We ran ωB97M-V//ωB97X-D3(BJ) on gaseous CoO2 (name: cobalt dioxide) and found that its O 2p contribution to the orbital occupied by the extra electron at the optimized anion geometry is 90 %, its Co 3d contribution to the orbital occupied by the extra electron at the optimized anion geometry is 8 % and its r_rms of the extra electron's orbital in the relaxed anion is 1.1 Å.
We ran ωB97M-V//ωB97X-D3(BJ) on gaseous AsO2Br (name: bromodioxoarsenic) and found that its O 2p contribution to the orbital occupied by the extra electron at the optimized anion geometry is 44 %, its Br 4p contribution to the orbital occupied by the extra electron at the optimized anion geometry is 18 %, its As 4s contribution to the orbital occupied by the extra electron at the optimized anion geometry is 18 %, its As 4p contribution to the orbital occupied by the extra electron at the optimized anion geometry is 16 %, its proportion of the added electron's orbital lying outside the occupied shells of the free atoms at the optimized anion geometry is 5 % and its r_rms of the extra electron's orbital in the relaxed anion is 2.0 Å.